formula	symmetry	case	method	remark	maximum local spin moment [μ_B]
In2Co3	P4/mmm, #123	-	r2SCAN	-	2.168
InFeO4	P2_1/c, #14	-	HSE06	-	2.945
CrPSiO	Pmc2_1, #26	udud magnetic order	HSE06	-	3.938
BiMnKCl6	P312, #149	opposite spins on successive (10-11) layers	BEEF-vdW	-	4.484
CuHfF6	P-3, #147	-	r2SCAN	-	0.948
Pd6CoTa	P-6m2, #187	-	r2SCAN	-	2.315
TlNiAlF6	P312	-	r2SCAN	-	1.757
BiFeO4	I4_1/a, #88	P = 6 GPa	HSE06	doubtful: the result may owe much to the strain of another method's geometry	3.055